{"formula": "HgCd3Se4", "sg": "#215", "xc": "r2SCAN and r2SCAN+rVV10", "highest polar LO phonon frequency [1/cm]": 199}
{"formula": "Ge7Si25", "sg": "P1", "xc": "DFT-r2SCAN", "highest polar LO phonon frequency [1/cm]": 506}
{"formula": "Ca4Nb2O9", "sg": "#14", "xc": "DFT-r2SCAN", "highest polar LO phonon frequency [1/cm]": 802}
{"formula": "CuSnF6", "sg": "#2", "xc": "PBEsol+U", "highest polar LO phonon frequency [1/cm]": 632}